Calculated properties

We ran HSE06 on oxygen vacancy (V_O) close to the interface between amorphous Al₂O₃ and amorphous InGaZn₄O₇ (at a depth of 0.7 Å in amorphous Al₂O₃ from interface 1, with 2 Al and 1 Zn nearest neighbors) (remark: one site in one model; one charge is only metastable; includes a wider rearrangement of the stack; this method missed its lab check) and found that its transition level above valence band of amorphous InGaZn4O7 (+1/0) is 2.48 eV, its transition level below conduction band of amorphous InGaZn4O7 (+1/0) is -0.01 eV, its transition level above valence band of amorphous Al2O3 (+1/0) is 2.37 eV and its transition level below conduction band of amorphous Al2O3 (+1/0) is 3.07 eV. We ran HSE06 on N_O + H near the interface of amorphous HfO₂ on amorphous InGaZn₄O₇ (6.7 Å from interface 1 on the amorphous InGaZn₄O₇ side) (remark: one site in one model; the passivant doesn't stay bonded at the defect; includes a wider rearrangement of the stack; its depth differs with its charge; this method missed its lab check) and found that its transition level above valence band of amorphous InGaZn4O7 (+4/+3) is 1.20 eV and its transition level above valence band of amorphous InGaZn4O7 (+3/0) is 1.46 eV.